Simulation summary

Task: estimate the r2SCAN with HSE06 band edges result for Mn on Y's site in YAl3N4 (space group Cm) (an ordered alloy, in the growth that favours it most, with chemical potentials relative to the elements of -0.43 eV for Mn and -2.89 eV for Y) (remark: the host itself is unstable; the chemical potentials are unsure; not checked against measurements).
Answer: energy of formation for net charge +2 with the electron chemical potential at the VBM -3.91 eV, energy of formation for net charge +1 with the electron chemical potential at the VBM -2.83 eV, energy of formation for net charge 0 with the electron chemical potential at the VBM -1.06 eV, energy of formation for net charge -1 with the electron chemical potential at the VBM 1.36 eV, energy of formation for net charge -2 with the electron chemical potential at the VBM 5.93 eV and E_form (E_F at midgap) -1.06 eV

Q: What does r2SCAN+rVV10 with HSE06 band edges give for a Zn atom occupying a Cd lattice site (ZnCd) in ordered Mg0.75Cd0.25Te (space group P-43m, No. 215) (ordered alloy, under the most favorable growth conditions for the defect, Δμ_Zn = -0.04 eV and Δμ_Cd = 0 eV relative to the elemental phases) (remark: not checked against measurements)?
A: The energy of formation for net charge +2 with the electron chemical potential at the VBM is 0.70 eV, the energy of formation for net charge 0 with the electron chemical potential at the VBM is 0.12 eV and the E_form (E_F at midgap) is 0.12 eV.